Task: estimate the vdW-DF2 result for the (100) surface of Ti2Pd3 (Cmcm) (7.0 Å film).
Answer: density of states within about 0.2 eV of the Fermi level 1.367 states/eV per atom

Task: estimate the LDA result for a neutral Au vacancy (next to 2 Si) in Ba2Au3Si (Pmm2) (24-atom supercell).
Answer: density of states within about 0.4 eV of the Fermi level 0.579 states/eV per atom

Q: What does r²SCAN+SOC give for neutral La on the Pd site (site 2 of 3) in La2Pd4Zn3In (P-4m2) (30-atom supercell)?
A: The density of states within about 0.4 eV of the Fermi level is 0.617 states/eV per atom.

Task: estimate the PBEsol result for Au8Ag3Al2 (Cmmm) (remark: without LO-TO splitting).
Answer: top optical phonon 323 cm-1

Q: What does HSE06 give for a neutral Cl vacancy in RbMgBiCl6 (P312) (27-atom supercell)?
A: The calculated widest gap near the Fermi level is 2.279 eV, the calculated gap between filled and empty levels is 1.871 eV, the net spin moment of the cell is 1 μB and the largest spin moment on one atom is 0.440 μB.

Q: What does WC give for a neutral Co vacancy (14-fold site) in Fe5Co6Si (Immm) (24-site supercell, all Δμ = 0 relative to the elemental phases) (remark: doubtful: it includes the strain energy of another functional's geometry)?
A: The defect formation energy is 1.59 eV.

Task: estimate the LDA result for In3Zn2Ga10P15 (P1) (widely separated impurity pair) (remark: doubtful: it includes the strain energy of another functional's geometry).
Answer: interaction energy of the pair (negative for attraction) 0.042 eV

Q: What does HSE12 give for a (010) surface slab of Hf3Pd2NiGaAl2 (t_film ≈ 12 Å, surface ∥ parent {10-10}_hex)?
A: The density of states within about 0.2 eV of the Fermi level is 0.362 states/eV per atom.

Task: estimate the r2SCAN result for CuAgIn2Sn2Se8 (Imm2).
Answer: volume 25.2 Å³/atom

Task: estimate the r²SCAN+rVV10 result for a neutral O vacancy in K2FeO6I (Fm-3m) (40-atom supercell) (remark: not the ground state).
Answer: net spin moment of the cell 20 μB and largest spin moment on one atom 4.024 μB

Q: What does vdW-DF give for neutral In on the Al site in ordered In0.5GaAl0.5S3 (C2/c) (40-site supercell, all Δμ = 0 relative to the elemental phases) (remark: doubtful: it includes the strain energy of another functional's geometry)?
A: The defect formation energy is 1.99 eV.

Q: What does HSE12s give for a (10-10)-oriented surface of Pd5Sn (R32) (d_slab = 4.2 Å)?
A: The density of states within about 0.2 eV of the Fermi level is 0.346 states/eV per atom.

Task: estimate the PBEsol result for ZnIn2SnN4 (Pmm2).
Answer: volume 14.5 Å³/atom

Task: estimate the r²SCAN0 result for CsRbAuP (Ama2).
Answer: calculated widest gap near the Fermi level 2.438 eV and calculated gap between filled and empty levels 2.438 eV

Q: What does PBEsol give for TmHg (Pm-3m)?
A: The net moment is 0.63 μB/atom.

Task: estimate the r2SCAN result for TaMoFe4 (F-43m).
Answer: density of states within about 0.4 eV of the Fermi level 0.764 states/eV per atom, spin polarisation near the Fermi level 9.94 % and largest spin moment on one atom 2.471 μB

Q: What does BEEF-vdW give for Ca4Cu3AgCo2O4S4 (C222) (remark: doubtful)?
A: The net moment is 0.18 μB/atom.

Task: estimate the AM05 result for PtGeTe (Pca21).
Answer: calculated gap between filled and empty levels 0.027 eV

Q: What does r2SCAN give for a neutral P vacancy in Sc3P (Pnma) (32-atom supercell)?
A: The density of states within about 0.4 eV of the Fermi level is 0.987 states/eV per atom.

Q: What does rev-vdW-DF2 give for a 2D slab of ordered W0.5Mo0.5S2 (Pc) (2 layers thick)?
A: The cleavage energy is 0.38 J/m2.

Q: What does r2SCAN give for As substituting for O in CaO (1/16 substitution)?
A: The substitution energy is 8.23 eV.

Task: estimate the HSE06 result for a (100)-oriented surface of GaAl2As3 (Pmn21) (d_slab = 4.0 Å).
Answer: ionization energy 5.99 eV

Q: What does HSE06 give for Ba substituting for Ca in orthorhombic CaF2 (1/8 substitution) (remark: doubtful: it includes the strain energy of another functional's geometry)?
A: The substitution energy is 0.55 eV.

Q: What does rev-vdW-DF2 give for Ge substituting for Si (site 4 of 5) in RuNi4Si10 (R-3m) (dopant: Ge, 3.33%)?
A: The density of states within about 0.4 eV of the Fermi level is 0.273 states/eV per atom.

Task: estimate the PBEsol+DMFT result for a neutral O vacancy (site 3 of 4) in ordered HfTa0.5Nb0.5O4 (Cmm2) (24-atom supercell).
Answer: largest lasting moment of a d shell in the paramagnet 0.697 μB and largest instantaneous moment of a d shell 1.567 μB

Task: estimate the PBEsol result for a neutral Sc-on-Al antisite in ScMnAl (Imma) (36-atom cell, from the pure elements) (remark: doubtful: the cells may be in different spin or electronic states, so their differences needn't come from the stated change).
Answer: defect formation energy 1.50 eV

Q: What does HSE06 give for Sb substituting for Se in a sheet of BiSeBr (1/12 substitution) (remark: doubtful)?
A: The ionization energy is 6.30 eV.

Q: What does r2SCAN give for Ca3CuN2S (P4/mmm)?
A: The lattice constant a is 3.726 Å, the lattice constant c is 8.999 Å, the density is 3.240 g/cm³, the mean distance to the nearest neighbour is 2.274 Å and the mean distance from S to its 6 nearest neighbours is 2.654 Å.

Q: What does optB88-vdW give for a (001)-oriented surface of Pt2Pd8Sn (C2/m) (d_slab = 17.8 Å) (remark: doubtful: it includes the strain energy of another functional's geometry)?
A: The surface energy is 2.13 J/m2.

Task: estimate the r2SCAN result for SrCa2LaNi (P4/mmm).
Answer: density of states within about 0.4 eV of the Fermi level 0.862 states/eV per atom

Q: What does r2SCAN give for Ir3Rh (C2/m)?
A: The density of states within about 0.4 eV of the Fermi level is 1.002 states/eV per atom.

Task: estimate the r²SCAN+SOC result for the (100) surface of Y5PtS4 (I4/mmm) (3.9 Å film).
Answer: work function 3.01 eV